Relaxed structures from a DFT study of the reaction O-Si(NCO)3* + H2O → O-Si(NCO)2(OH)* + HNCO (co-reactant's ligand exchange; following O-H* + Si(NCO)4 → O-Si(NCO)3* + HNCO; the grafted Si is bonded to one O of the surface) on α-cristobalite SiO2(101) with 4.9 single silanols per nm²

They can include metastable forms, forms that only their symmetry keeps from distorting, and reference structures, such as a clean host or a free molecule. Many lattices were held, and may come from another functional. Learned potentials proposed many of the starting structures, and made any amorphous part.

A slab (3 C, 17 H, 3 N, 68 O and 33 Si atoms), relaxed in r2SCAN+rVV10 with the first 40 atoms held:
124
Lattice="12.8567 0 0 -2.0524 12.6918 0 0 0 25" pbc="T T F"
H 7.08 2.814 6
H 3.353 5.987 6
H -0.375 9.16 6
H 8.755 12.333 6
H 1.73 0.184 6.474
H 10.859 3.357 6.474
H 7.132 6.53 6.474
H 3.405 9.703 6.474
O 5.86 1.102 7.332
O 2.133 4.275 7.332
O 11.262 7.448 7.332
O 7.535 10.621 7.332
Si 6.589 2.542 7.355
Si 2.862 5.715 7.355
Si -0.866 8.888 7.355
Si 8.264 12.061 7.355
Si 2.254 0.295 7.843
O 9.267 0.518 7.774
Si 11.383 3.467 7.843
O 5.539 3.691 7.774
Si 7.656 6.64 7.843
O 1.812 6.864 7.774
Si 3.929 9.813 7.843
O 10.941 10.037 7.774
O 0 2.816 7.898
O 9.129 5.989 7.898
O 5.402 9.162 7.898
O 1.675 12.335 7.898
Si 5.232 0.017 8.345
O 2.383 1.84 8.29
Si 1.505 3.19 8.345
O 11.512 5.013 8.29
Si 10.634 6.363 8.345
O 7.785 8.186 8.29
Si 6.907 9.536 8.345
O 4.058 11.358 8.29
O 7.806 2.577 8.414
O 4.078 5.75 8.414
O 0.351 8.923 8.414
O 9.481 12.096 8.414
Si 9.107 1.721 8.844
Si 1.654 8.066 8.845
Si 10.776 11.238 8.843
O 10.41 2.675 8.866
Si 5.377 4.888 8.851
O 6.679 5.847 8.865
O 2.951 9.028 8.867
O -0.772 12.189 8.87
O 5.252 0.642 9.835
O 1.53 3.839 9.824
O 10.673 7.011 9.823
O 6.903 10.183 9.829
O 8.931 1.123 10.332
O 5.192 4.263 10.328
O 1.488 7.469 10.337
O 10.543 10.647 10.326
Si 4.686 0.43 11.328
O 0.261 2.128 11.321
Si 0.967 3.586 11.313
O 9.301 5.315 11.253
Si 10.062 6.74 11.291
O 5.577 8.499 11.328
Si 6.354 9.914 11.323
O 1.874 11.693 11.384
O 3.66 1.612 11.702
O -0.083 4.747 11.705
O 9.04 7.926 11.677
Si 9.529 1.339 11.82
Si 5.785 4.461 11.825
Si 2.056 7.651 11.84
Si -1.709 10.798 11.813
O 5.328 11.09 11.769
O -0.232 10.139 11.866
O 10.99 0.667 11.968
O 7.25 3.797 11.965
O 3.52 7.009 12.027
O 5.94 6.03 12.149
O 9.683 2.899 12.192
O 2.181 9.219 12.234
O -1.548 12.349 12.244
Si 12.518 1.037 12.345
Si 8.763 4.226 12.327
Si 1.263 10.539 12.318
O 5.914 0.479 12.379
O 2.18 3.66 12.375
O 11.248 6.74 12.388
Si 5.066 7.365 12.374
O 7.581 9.964 12.367
O 8.515 0.599 12.838
Si 3.472 2.786 12.812
Si -0.273 5.931 12.797
O 1.014 6.914 12.83
Si 8.865 9.082 12.805
Si 5.174 12.326 12.791
O 4.785 3.721 12.857
O 10.185 10.023 12.85
O -0.155 1.678 13.832
O 8.808 4.819 13.834
O 5.339 7.821 13.894
O 1.257 11.072 13.856
H 9.662 5.049 14.216
O 3.224 2.169 14.292
O -0.537 5.354 14.29
O 8.669 8.482 14.292
O 4.963 11.717 14.299
H 4.708 8.393 14.389
H 12.179 1.271 14.533
H 2.299 1.974 14.485
H 7.822 8.051 14.46
H 0.205 5.374 14.903
H 4.244 10.3 14.957
H 4.918 12.357 15.021
Si 0.679 10.72 15.311
O 3.843 9.491 15.351
C 10.821 11.634 15.409
O 9.734 12.073 15.384
N -0.926 11.207 15.459
N 0.698 9.068 15.639
C 1.182 7.979 15.752
O 1.593 6.894 15.894
H 4.276 9.39 16.206
N 1.57 11.588 16.47
C 2.648 12.101 16.589
O 3.686 12.609 16.775

A slab (3 C, 17 H, 3 N, 68 O and 33 Si atoms), relaxed in r2SCAN+rVV10 with the first 40 atoms held:
124
Lattice="12.8567 0 0 -2.0524 12.6918 0 0 0 25" pbc="T T F"
H 7.08 2.814 6
H 3.353 5.987 6
H -0.375 9.16 6
H 8.755 12.333 6
H 1.73 0.184 6.474
H 10.859 3.357 6.474
H 7.132 6.53 6.474
H 3.405 9.703 6.474
O 5.86 1.102 7.332
O 2.133 4.275 7.332
O 11.262 7.448 7.332
O 7.535 10.621 7.332
Si 6.589 2.542 7.355
Si 2.862 5.715 7.355
Si -0.866 8.888 7.355
Si 8.264 12.061 7.355
Si 2.254 0.295 7.843
O 9.267 0.518 7.774
Si 11.383 3.467 7.843
O 5.539 3.691 7.774
Si 7.656 6.64 7.843
O 1.812 6.864 7.774
Si 3.929 9.813 7.843
O 10.941 10.037 7.774
O 0 2.816 7.898
O 9.129 5.989 7.898
O 5.402 9.162 7.898
O 1.675 12.335 7.898
Si 5.232 0.017 8.345
O 2.383 1.84 8.29
Si 1.505 3.19 8.345
O 11.512 5.013 8.29
Si 10.634 6.363 8.345
O 7.785 8.186 8.29
Si 6.907 9.536 8.345
O 4.058 11.358 8.29
O 7.806 2.577 8.414
O 4.078 5.75 8.414
O 0.351 8.923 8.414
O 9.481 12.096 8.414
Si 9.105 1.718 8.848
Si 10.776 11.24 8.843
O 10.41 2.672 8.866
Si 5.38 4.894 8.855
O 6.682 5.849 8.865
Si 1.647 8.063 8.851
O 2.954 9.016 8.869
O -0.772 12.19 8.869
O 5.281 0.668 9.823
O 1.558 3.802 9.837
O 10.654 7.001 9.828
O 6.934 10.153 9.838
O 8.915 1.115 10.333
O 1.415 7.478 10.339
O 10.526 10.676 10.331
O 5.198 4.335 10.362
O 1.869 11.604 11.172
Si 4.651 0.355 11.272
O 0.146 2.118 11.279
Si 0.926 3.536 11.292
O 9.302 5.3 11.283
Si 10.044 6.738 11.298
O 5.567 8.446 11.288
Si 6.341 9.867 11.31
O -0.092 4.733 11.64
O 3.597 1.517 11.661
O 9.022 7.922 11.684
O 5.297 11.047 11.689
Si 9.451 1.306 11.848
Si -1.743 10.823 11.826
Si 5.729 4.494 11.888
Si 1.963 7.632 11.854
O -0.266 10.176 11.867
O 10.917 0.646 12.034
O 3.436 6.988 11.967
O 7.208 3.881 12.056
O 9.592 2.863 12.231
Si 1.249 10.563 12.248
O 2.096 9.191 12.274
O -1.598 12.373 12.283
O 5.821 0.382 12.392
Si 12.448 1.046 12.354
O 2.096 3.527 12.415
Si 8.748 4.239 12.382
O 5.788 6.036 12.365
O 11.244 6.758 12.384
Si 4.946 7.414 12.371
O 7.514 9.907 12.416
O 8.418 0.533 12.825
Si 3.432 2.687 12.769
O 4.721 3.643 12.828
Si -0.326 5.869 12.775
Si 8.837 9.065 12.828
O 10.137 10.043 12.836
Si 5.097 12.23 12.767
O 0.963 6.848 12.856
O 1.379 11.319 13.667
O -0.196 1.762 13.811
O 5.018 8.21 13.786
O 8.878 4.827 13.881
H 9.76 5.018 14.223
O -0.665 5.15 14.193
O 3.258 2.022 14.261
H -0.345 4.247 14.306
O 8.598 8.474 14.302
O 4.805 11.613 14.257
H 5.068 10.694 14.398
H 2.337 1.855 14.499
H 12.392 1.267 14.6
H 4.735 7.781 14.603
H 9.39 8.208 14.791
H 4.221 0.645 15.052
N 0.022 9.728 15.115
H 3.344 12.26 15.11
C -0.813 8.893 15.235
O 11.222 8.048 15.334
Si 1.192 11.061 15.265
O 2.478 12.52 15.506
N 2.376 10.138 16.116
N 0.108 12.135 16.091
C -1.044 12.454 16.125
O 12.755 0.146 16.189
O 3.45 8.028 16.239
C 2.89 9.056 16.156

A slab (3 C, 17 H, 3 N, 68 O and 33 Si atoms), relaxed in r2SCAN+rVV10 with the first 40 atoms held:
124
Lattice="12.8567 0 0 -2.0524 12.6918 0 0 0 25" pbc="T T F"
H 7.08 2.814 6
H 3.353 5.987 6
H -0.375 9.16 6
H 8.755 12.333 6
H 1.73 0.184 6.474
H 10.859 3.357 6.474
H 7.132 6.53 6.474
H 3.405 9.703 6.474
O 5.86 1.102 7.332
O 2.133 4.275 7.332
O 11.262 7.448 7.332
O 7.535 10.621 7.332
Si 6.589 2.542 7.355
Si 2.862 5.715 7.355
Si -0.866 8.888 7.355
Si 8.264 12.061 7.355
Si 2.254 0.294 7.843
O 9.266 0.518 7.774
Si 11.383 3.467 7.843
O 5.539 3.691 7.774
Si 7.656 6.64 7.843
O 1.812 6.864 7.774
Si 3.929 9.813 7.843
O 10.942 10.037 7.774
O 0 2.816 7.898
O 9.129 5.989 7.898
O 5.402 9.162 7.898
O 1.675 12.335 7.898
Si 5.232 0.017 8.345
O 2.383 1.84 8.29
Si 1.505 3.19 8.345
O 11.512 5.013 8.29
Si 10.634 6.363 8.345
O 7.785 8.186 8.29
Si 6.907 9.536 8.345
O 4.058 11.358 8.29
O 7.806 2.577 8.414
O 4.078 5.75 8.414
O 0.351 8.923 8.414
O 9.48 12.096 8.414
Si 9.101 1.719 8.848
Si 1.649 8.066 8.848
Si 10.776 11.239 8.844
O 10.412 2.666 8.869
Si 5.381 4.893 8.855
O 6.682 5.85 8.866
O 2.955 9.018 8.869
O -0.775 12.193 8.87
O 5.266 0.65 9.836
O 1.512 3.792 9.844
O 10.673 7.014 9.82
O 6.983 10.161 9.828
O 8.859 1.136 10.331
O 1.43 7.492 10.342
O 10.553 10.647 10.328
O 5.207 4.329 10.358
O 9.377 5.248 11.239
O 5.593 8.45 11.239
O 1.835 11.645 11.242
Si 4.677 0.371 11.313
Si 0.951 3.573 11.339
Si 10.07 6.71 11.282
Si 6.369 9.871 11.287
O 0.175 2.152 11.425
O 5.33 11.053 11.631
O 3.661 1.55 11.735
O -0.067 4.766 11.709
O 8.996 7.855 11.666
Si 9.436 1.277 11.834
Si 1.996 7.658 11.848
Si -1.746 10.794 11.834
O 10.91 0.608 11.89
Si 5.758 4.502 11.876
O -0.264 10.158 11.935
O 7.244 3.896 12.03
O 3.466 7.007 11.961
O 9.602 2.825 12.269
O 5.846 6.057 12.316
Si 4.986 7.422 12.327
O 2.133 9.218 12.273
Si 1.252 10.569 12.289
O -1.616 12.346 12.28
O 5.858 0.336 12.415
Si 12.403 1.001 12.353
O 2.173 3.617 12.39
Si 8.788 4.221 12.354
O 11.256 6.782 12.375
O 7.529 9.871 12.412
O 8.449 0.487 12.836
Si 3.464 2.733 12.825
O 4.763 3.695 12.85
Si -0.302 5.932 12.816
Si 8.846 9.006 12.804
O 10.12 10.007 12.83
Si 5.129 12.173 12.786
O 0.996 6.903 12.865
O 8.936 4.899 13.826
O 5.097 8.195 13.759
O 1.342 11.251 13.755
O 12.401 1.551 13.9
H 9.833 4.972 14.181
H 5.161 10.509 14.247
O 4.9 11.439 14.217
O 3.193 2.089 14.283
O -0.661 5.329 14.272
O 8.734 8.37 14.284
H 8.367 7.483 14.357
H 4.626 7.804 14.508
H 12.16 0.88 14.561
H -0.023 4.727 14.705
H 2.534 2.567 14.82
H 0.399 2.68 14.849
O 0.928 3.338 15.362
Si 1.347 11.187 15.352
O 5.996 1.338 15.616
O 3.088 7.653 15.731
C 5.204 0.506 15.782
C 2.47 8.649 15.778
N 1.818 9.643 15.884
N -0.237 11.397 15.934
C -1.341 11.842 15.882
O 10.417 12.262 15.889
N 2.335 12.348 16.048
H 0.688 3.209 16.286

A slab (2 C, 16 H, 2 N, 67 O and 33 Si atoms), relaxed in r2SCAN+rVV10 with the first 40 atoms held:
120
Lattice="12.8567 0 0 -2.0524 12.6918 0 0 0 25" pbc="T T F"
H 7.08 2.814 6
H 3.353 5.987 6
H -0.375 9.16 6
H 8.755 12.333 6
H 1.73 0.184 6.474
H 10.859 3.357 6.474
H 7.132 6.53 6.474
H 3.405 9.703 6.474
O 5.86 1.102 7.332
O 2.133 4.275 7.332
O 11.262 7.448 7.332
O 7.535 10.621 7.332
Si 6.589 2.542 7.355
Si 2.862 5.715 7.355
Si -0.866 8.888 7.355
Si 8.264 12.061 7.355
Si 2.254 0.295 7.843
O 9.267 0.518 7.774
Si 11.383 3.467 7.843
O 5.539 3.691 7.774
Si 7.656 6.64 7.843
O 1.812 6.864 7.774
Si 3.929 9.813 7.843
O 10.941 10.037 7.774
O 0 2.816 7.898
O 9.129 5.989 7.898
O 5.402 9.162 7.898
O 1.675 12.335 7.898
Si 5.232 0.017 8.345
O 2.383 1.84 8.29
Si 1.505 3.19 8.345
O 11.512 5.013 8.29
Si 10.634 6.363 8.345
O 7.785 8.186 8.29
Si 6.907 9.536 8.345
O 4.058 11.358 8.29
O 7.806 2.577 8.414
O 4.078 5.75 8.414
O 0.351 8.923 8.414
O 9.481 12.096 8.414
Si 9.103 1.721 8.845
Si 10.776 11.241 8.849
O 10.41 2.67 8.867
Si 5.38 4.893 8.853
O 6.681 5.85 8.865
Si 1.647 8.064 8.852
O 2.955 9.016 8.87
O -0.768 12.185 8.868
O 5.263 0.627 9.843
O 1.576 3.805 9.834
O 10.671 7.007 9.823
O 6.952 10.148 9.839
O 8.873 1.14 10.332
O 1.413 7.491 10.345
O 10.526 10.699 10.347
O 5.199 4.322 10.352
O 0.181 2.071 11.216
O 9.298 5.264 11.211
Si 4.656 0.343 11.31
Si 0.946 3.498 11.285
Si 10.047 6.699 11.276
O 5.554 8.442 11.264
Si 6.345 9.853 11.302
O 1.867 11.589 11.28
O -0.104 4.676 11.625
O 3.621 1.51 11.705
O 9.004 7.867 11.665
O 5.315 11.044 11.674
Si 9.452 1.309 11.831
O 10.917 0.647 11.93
Si 5.716 4.487 11.879
Si 1.942 7.612 11.869
O -0.303 10.179 11.915
Si 11.078 10.833 11.86
O 3.425 6.99 11.981
O 7.201 3.881 12.06
Si 12.428 1.064 12.329
O 9.585 2.86 12.258
Si 8.745 4.24 12.346
O 5.8 6.04 12.326
Si 4.943 7.408 12.349
O 2.046 9.161 12.341
Si 1.21 10.54 12.319
O 5.844 0.359 12.417
O 2.096 3.504 12.421
O 11.23 6.701 12.376
O 7.505 9.857 12.425
O -1.641 12.37 12.361
O 8.447 0.52 12.823
Si 3.426 2.675 12.827
O 4.706 3.666 12.828
Si -0.337 5.805 12.761
O 0.947 6.791 12.844
Si 8.834 9.005 12.81
O 10.091 10.023 12.84
Si 5.129 12.217 12.764
O 12.508 1.879 13.732
O 8.909 4.931 13.811
O 5.058 8.173 13.781
O 1.244 11.218 13.783
H 9.809 4.974 14.164
O -0.69 5.083 14.175
O 3.182 2.058 14.3
H -0.395 4.167 14.264
H 8.391 7.444 14.336
O 8.71 8.351 14.281
O 4.88 11.57 14.25
H 5.27 10.702 14.411
H 4.566 7.806 14.528
H 12.592 1.391 14.564
H 3.897 1.561 14.728
H 3.573 12.371 15.224
Si 1.584 11.45 15.33
O 2.682 12.615 15.548
O 3.09 7.838 15.829
C 2.599 8.901 15.89
N 2.098 9.979 16.018
O 0.19 0.427 16.092
C -0.842 12.544 16.086
N 0.182 11.931 16.152

A slab (2 C, 16 H, 2 N, 67 O and 33 Si atoms), relaxed in r2SCAN+rVV10 with the first 40 atoms held:
120
Lattice="12.8567 0 0 -2.0524 12.6918 0 0 0 25" pbc="T T F"
H 7.08 2.814 6
H 3.353 5.987 6
H -0.375 9.16 6
H 8.755 12.333 6
H 1.73 0.184 6.474
H 10.859 3.357 6.474
H 7.132 6.53 6.474
H 3.405 9.703 6.474
O 5.86 1.102 7.332
O 2.133 4.275 7.332
O 11.262 7.448 7.332
O 7.535 10.621 7.332
Si 6.589 2.542 7.355
Si 2.862 5.715 7.355
Si -0.866 8.888 7.355
Si 8.264 12.061 7.355
Si 2.254 0.295 7.843
O 9.267 0.518 7.774
Si 11.383 3.467 7.843
O 5.539 3.691 7.774
Si 7.656 6.64 7.843
O 1.812 6.864 7.774
Si 3.929 9.813 7.843
O 10.941 10.037 7.774
O 0 2.816 7.898
O 9.129 5.989 7.898
O 5.402 9.162 7.898
O 1.675 12.335 7.898
Si 5.232 0.017 8.345
O 2.383 1.84 8.29
Si 1.505 3.19 8.345
O 11.512 5.013 8.29
Si 10.634 6.363 8.345
O 7.785 8.186 8.29
Si 6.907 9.536 8.345
O 4.058 11.358 8.29
O 7.806 2.577 8.414
O 4.078 5.75 8.414
O 0.351 8.923 8.414
O 9.481 12.096 8.414
Si 9.103 1.721 8.845
O 10.41 2.67 8.867
Si 5.381 4.894 8.853
O 6.682 5.85 8.864
Si 1.651 8.065 8.855
O 2.954 9.022 8.867
Si 10.773 11.239 8.851
O -0.77 12.184 8.869
O 5.256 0.631 9.841
O 1.55 3.791 9.843
O 10.681 7.007 9.821
O 6.939 10.176 9.825
O 8.869 1.142 10.332
O 10.505 10.689 10.346
O 5.209 4.328 10.356
O 1.463 7.497 10.358
O 9.284 5.261 11.191
O 5.515 8.457 11.204
Si 4.623 0.37 11.301
O 0.154 2.079 11.267
Si 0.923 3.506 11.303
Si 10.03 6.697 11.258
Si 6.294 9.875 11.266
O 1.791 11.638 11.265
O -0.118 4.698 11.636
O 8.975 7.866 11.615
O 5.262 11.057 11.647
O 3.617 1.567 11.681
Si 9.426 1.31 11.84
Si 5.714 4.514 11.886
Si 1.945 7.659 11.898
O -0.342 10.168 11.931
Si 11.036 10.812 11.867
O 10.888 0.646 11.958
O 7.194 3.906 12.099
O 3.432 7.077 12.11
O 9.566 2.861 12.264
Si 8.746 4.25 12.348
O 5.818 6.076 12.299
O 2.026 9.218 12.337
Si 1.164 10.582 12.316
O 5.802 0.362 12.416
Si 12.4 1.053 12.365
O 2.077 3.531 12.434
O 11.192 6.716 12.381
Si 4.977 7.45 12.365
O 7.459 9.882 12.387
O -1.689 12.345 12.373
O 8.401 0.528 12.817
Si 3.417 2.709 12.827
O 4.687 3.716 12.833
Si -0.355 5.841 12.759
O 0.916 6.838 12.834
Si 8.76 8.994 12.756
O 10.046 9.974 12.837
Si 5.089 12.218 12.757
O 12.492 1.83 13.785
O 8.975 4.964 13.798
O 5.179 8.197 13.805
O 1.194 11.27 13.772
H 9.879 4.912 14.146
O -0.726 5.145 14.183
H 6.069 8.129 14.182
O 8.406 8.278 14.175
O 4.88 11.553 14.238
O 3.185 2.067 14.289
H 8.72 7.374 14.299
H 4.975 10.593 14.307
H -0.315 4.291 14.369
H 12.588 1.319 14.602
H 3.889 1.545 14.707
H 3.572 12.388 15.225
Si 1.612 11.42 15.317
O 2.673 12.622 15.534
O 2.441 7.613 15.606
C 2.321 8.766 15.716
N 2.234 9.955 15.892
O 0.189 0.267 16.099
C -0.824 12.416 16.113
N 0.219 11.837 16.201

A slab (2 C, 16 H, 2 N, 67 O and 33 Si atoms), relaxed in r2SCAN+rVV10 with the first 40 atoms held:
120
Lattice="12.8567 0 0 -2.0524 12.6918 0 0 0 25" pbc="T T F"
H 7.08 2.814 6
H 3.353 5.987 6
H -0.375 9.16 6
H 8.755 12.333 6
H 1.73 0.184 6.474
H 10.859 3.357 6.474
H 7.132 6.53 6.474
H 3.405 9.703 6.474
O 5.86 1.102 7.332
O 2.133 4.275 7.332
O 11.262 7.448 7.332
O 7.535 10.621 7.332
Si 6.589 2.542 7.355
Si 2.862 5.715 7.355
Si -0.866 8.888 7.355
Si 8.264 12.061 7.355
Si 2.254 0.295 7.843
O 9.267 0.518 7.774
Si 11.383 3.467 7.843
O 5.539 3.691 7.774
Si 7.656 6.64 7.843
O 1.812 6.864 7.774
Si 3.929 9.813 7.843
O 10.941 10.037 7.774
O 0 2.816 7.898
O 9.129 5.989 7.898
O 5.402 9.162 7.898
O 1.675 12.335 7.898
Si 5.232 0.017 8.345
O 2.383 1.84 8.29
Si 1.505 3.19 8.345
O 11.512 5.013 8.29
Si 10.634 6.363 8.345
O 7.785 8.186 8.29
Si 6.907 9.536 8.345
O 4.058 11.358 8.29
O 7.806 2.577 8.414
O 4.078 5.75 8.414
O 0.351 8.923 8.414
O 9.481 12.096 8.414
Si 10.774 11.238 8.843
Si 9.109 1.721 8.852
O 10.41 2.677 8.864
Si 5.379 4.893 8.854
O 6.681 5.848 8.865
Si 1.647 8.065 8.851
O 2.954 9.018 8.87
O -0.771 12.185 8.869
O 5.254 0.632 9.841
O 1.553 3.828 9.825
O 10.669 7.014 9.819
O 6.938 10.151 9.84
O 1.418 7.489 10.343
O 10.505 10.657 10.321
O 8.949 1.143 10.353
O 5.192 4.322 10.355
O 0.188 2.083 11.224
O 9.274 5.291 11.208
Si 4.646 0.361 11.31
Si 0.921 3.526 11.274
Si 10.031 6.722 11.267
O 5.548 8.466 11.291
Si 6.341 9.877 11.313
O 1.856 11.609 11.296
O -0.136 4.691 11.635
O 8.992 7.897 11.644
O 3.609 1.534 11.696
O 5.321 11.075 11.689
O -0.296 10.129 11.845
Si 11.092 10.803 11.816
Si 9.481 1.343 11.872
Si 5.707 4.499 11.882
Si 1.944 7.621 11.866
O 3.424 6.994 11.99
O 10.952 0.72 12.091
O 7.189 3.891 12.067
O -1.583 12.351 12.244
O 9.581 2.902 12.274
O 5.796 6.051 12.321
O 2.059 9.171 12.332
Si 1.192 10.533 12.304
O 5.838 0.395 12.408
Si 12.508 1.049 12.359
O 2.088 3.558 12.393
Si 8.728 4.272 12.351
O 11.211 6.729 12.371
Si 4.938 7.42 12.366
O 7.513 9.891 12.424
O 8.446 0.553 12.83
Si 3.402 2.708 12.803
O 4.694 3.679 12.838
Si -0.358 5.838 12.758
O 0.938 6.808 12.837
Si 8.837 9.027 12.802
O 10.106 10.033 12.829
Si 5.122 12.257 12.77
O -0.126 1.717 13.828
O 8.884 4.981 13.809
O 5.052 8.164 13.805
O 1.151 11.188 13.774
H 0.77 1.656 14.192
H 9.78 5.013 14.174
O -0.73 5.153 14.187
O 3.056 2.097 14.262
H 8.416 7.445 14.313
O 8.712 8.361 14.266
O 4.829 11.646 14.262
H -0.353 4.287 14.377
H 4.526 7.825 14.541
H 5.324 10.86 14.52
H 3.707 1.538 14.721
H 3.427 12.469 15.17
Si 1.457 11.49 15.316
O 4.58 0.004 15.477
O 3.027 7.923 15.819
C 2.535 8.985 15.899
N 2.037 10.062 16.051
N 0.045 12.003 16.067
C -0.866 11.953 16.846
O -1.769 11.956 17.582

A slab (2 C, 16 H, 2 N, 67 O and 33 Si atoms), relaxed in r2SCAN+rVV10 with the first 40 atoms held:
120
Lattice="12.8567 0 0 -2.0524 12.6918 0 0 0 25" pbc="T T F"
H 7.08 2.814 6
H 3.353 5.987 6
H -0.375 9.16 6
H 8.755 12.333 6
H 1.73 0.184 6.474
H 10.859 3.357 6.474
H 7.132 6.53 6.474
H 3.405 9.703 6.474
O 5.86 1.102 7.332
O 2.133 4.275 7.332
O 11.262 7.448 7.332
O 7.535 10.621 7.332
Si 6.589 2.542 7.355
Si 2.862 5.715 7.355
Si -0.866 8.888 7.355
Si 8.264 12.061 7.355
Si 2.254 0.294 7.843
O 9.266 0.518 7.774
Si 11.383 3.467 7.843
O 5.539 3.691 7.774
Si 7.656 6.64 7.843
O 1.812 6.864 7.774
Si 3.929 9.813 7.843
O 10.942 10.037 7.774
O 0 2.816 7.898
O 9.129 5.989 7.898
O 5.402 9.162 7.898
O 1.675 12.335 7.898
Si 5.232 0.017 8.345
O 2.383 1.84 8.29
Si 1.505 3.19 8.345
O 11.512 5.013 8.29
Si 10.634 6.363 8.345
O 7.785 8.186 8.29
Si 6.907 9.536 8.345
O 4.058 11.358 8.29
O 7.806 2.577 8.414
O 4.078 5.75 8.414
O 0.351 8.923 8.414
O 9.48 12.096 8.414
Si 9.104 1.721 8.845
Si 10.776 11.241 8.849
O 10.411 2.67 8.867
Si 5.379 4.893 8.853
O 6.681 5.85 8.866
Si 1.647 8.064 8.852
O 2.955 9.016 8.87
O -0.769 12.186 8.869
O 5.264 0.628 9.843
O 1.573 3.806 9.835
O 10.676 7.009 9.821
O 6.952 10.145 9.842
O 8.874 1.14 10.332
O 1.413 7.49 10.345
O 10.524 10.697 10.346
O 5.199 4.322 10.352
O 0.187 2.069 11.222
O 9.299 5.263 11.2
Si 4.66 0.343 11.311
Si 0.948 3.498 11.288
Si 10.048 6.698 11.27
O 5.554 8.444 11.272
Si 6.35 9.853 11.307
O 1.872 11.589 11.281
O -0.104 4.673 11.634
O 3.623 1.509 11.708
O 9.004 7.866 11.655
O 5.325 11.047 11.682
Si 9.456 1.311 11.83
O 10.921 0.647 11.928
Si 5.719 4.488 11.879
Si 1.943 7.61 11.868
O -0.299 10.176 11.904
Si 11.08 10.829 11.856
O 3.426 6.986 11.98
O 7.204 3.883 12.059
Si 12.432 1.06 12.331
O 9.59 2.863 12.254
Si 8.749 4.242 12.339
O 5.802 6.04 12.326
O 2.049 9.159 12.341
Si 1.212 10.538 12.316
O 5.848 0.361 12.416
O 2.102 3.507 12.42
O 11.227 6.7 12.375
Si 4.942 7.407 12.353
O 7.512 9.855 12.429
O -1.639 12.365 12.36
O 8.452 0.525 12.825
Si 3.429 2.675 12.828
O 4.711 3.665 12.828
Si -0.339 5.808 12.764
O 0.946 6.793 12.844
Si 8.84 8.997 12.809
O 10.097 10.015 12.838
Si 5.134 12.223 12.767
O 12.511 1.869 13.737
O 8.921 4.939 13.801
O 5.05 8.167 13.787
O 1.237 11.213 13.781
H 9.822 4.961 14.156
O -0.697 5.096 14.182
O 3.184 2.061 14.301
H -0.386 4.187 14.288
H 8.492 7.395 14.317
O 8.717 8.331 14.273
O 4.878 11.588 14.257
H 5.305 10.744 14.45
H 4.569 7.791 14.536
H 12.595 1.382 14.569
H 3.893 1.554 14.727
H 3.57 12.38 15.213
Si 1.584 11.449 15.326
O 2.677 12.62 15.538
O 3.088 7.836 15.85
C 2.602 8.902 15.898
N 2.106 9.984 16.015
O 0.198 0.437 16.115
C -0.836 12.548 16.098
N 0.184 11.929 16.153

A slab (2 C, 16 H, 2 N, 67 O and 33 Si atoms), relaxed in r2SCAN+rVV10 with the first 40 atoms held:
120
Lattice="12.8567 0 0 -2.0524 12.6918 0 0 0 25" pbc="T T F"
H 7.08 2.814 6
H 3.353 5.987 6
H -0.375 9.16 6
H 8.755 12.333 6
H 1.73 0.184 6.474
H 10.859 3.357 6.474
H 7.132 6.53 6.474
H 3.405 9.703 6.474
O 5.86 1.102 7.332
O 2.133 4.275 7.332
O 11.262 7.448 7.332
O 7.535 10.621 7.332
Si 6.589 2.542 7.355
Si 2.862 5.715 7.355
Si -0.866 8.888 7.355
Si 8.264 12.061 7.355
Si 2.254 0.295 7.843
O 9.267 0.518 7.774
Si 11.383 3.467 7.843
O 5.539 3.691 7.774
Si 7.656 6.64 7.843
O 1.812 6.864 7.774
Si 3.929 9.813 7.843
O 10.941 10.037 7.774
O 0 2.816 7.898
O 9.129 5.989 7.898
O 5.402 9.162 7.898
O 1.675 12.335 7.898
Si 5.232 0.017 8.345
O 2.383 1.84 8.29
Si 1.505 3.19 8.345
O 11.512 5.013 8.29
Si 10.634 6.363 8.345
O 7.785 8.186 8.29
Si 6.907 9.536 8.345
O 4.058 11.358 8.29
O 7.806 2.577 8.414
O 4.078 5.75 8.414
O 0.351 8.923 8.414
O 9.481 12.096 8.414
Si 9.106 1.719 8.849
Si 5.378 4.89 8.846
Si 10.775 11.239 8.846
O 10.41 2.674 8.865
O 6.68 5.847 8.867
Si 1.653 8.066 8.854
O 2.953 9.024 8.868
O -0.771 12.188 8.87
O 5.256 0.658 9.828
O 1.552 3.82 9.829
O 10.666 7.003 9.826
O 6.909 10.185 9.823
O 8.922 1.125 10.337
O 5.179 4.274 10.326
O 10.525 10.675 10.337
O 1.482 7.493 10.359
Si 4.673 0.387 11.303
O 0.197 2.113 11.289
Si 0.936 3.553 11.288
O 9.32 5.305 11.288
Si 10.059 6.744 11.299
O 5.59 8.483 11.294
Si 6.34 9.919 11.311
O 1.879 11.636 11.285
O -0.105 4.726 11.649
O 3.614 1.549 11.693
O 9.03 7.924 11.673
O 5.308 11.089 11.729
Si 9.472 1.315 11.848
Si 5.76 4.466 11.825
Si -1.742 10.811 11.833
Si 2.008 7.648 11.885
O -0.261 10.166 11.862
O 10.944 0.659 12.011
O 7.228 3.821 11.974
O 3.489 7.039 12.077
O 9.63 2.875 12.232
O 5.873 6.026 12.194
O 2.101 9.205 12.331
Si 1.234 10.563 12.301
O -1.59 12.359 12.296
O 5.859 0.444 12.391
Si 12.471 1.044 12.351
O 2.122 3.592 12.392
Si 8.745 4.225 12.355
O 11.261 6.773 12.382
Si 5.042 7.4 12.364
O 7.561 9.963 12.361
O 8.455 0.556 12.839
Si 3.447 2.748 12.767
O 4.75 3.686 12.825
Si -0.31 5.879 12.774
O 0.989 6.842 12.848
Si 8.839 9.077 12.805
Si 5.114 12.267 12.824
O 10.16 10.016 12.857
O -0.18 1.76 13.813
O 5.341 8.016 13.832
O 1.212 11.229 13.772
O 8.773 4.82 13.859
H 9.612 5.128 14.22
O -0.634 5.188 14.209
O 3.219 2.134 14.276
H -0.394 4.26 14.306
O 8.622 8.459 14.28
O 4.858 11.63 14.285
H 2.284 2.07 14.509
H 7.726 8.159 14.475
H 12.4 1.244 14.585
H 4.712 7.899 14.555
H 4.26 12.131 14.862
H 4.276 0.91 15.149
Si 1.52 11.518 15.315
O 4.592 0.062 15.524
O 3.306 8.082 15.816
C 2.77 9.12 15.901
C -1.088 12.233 16.034
O 10.665 12.632 16.038
N 2.218 10.169 16.064
N 0.036 11.832 16.092
